Task: estimate the r2SCAN+rVV10 result for the reaction Hf(OiPr)4 → C12H27HfO4* + H* (by C-H scission; Hf(OiPr)4 = tetraisopropoxohafnium) at a full inhibitor layer of (dimethylamino)trimethylsilane (bound by SiMe3(NMe2) → SiC5H14N* + ½ H2; 2.0 per nm²) on bare W(110) (1.48 nm² cell) (remark: an unconfirmed saddle; the inhibitors move aside, over an unknown barrier).
Answer: reacting C-H distance at the transition state 1.47 angstrom, reacting H-W distance at the transition state 1.83 angstrom and reacting C-W distance at the transition state 2.43 angstrom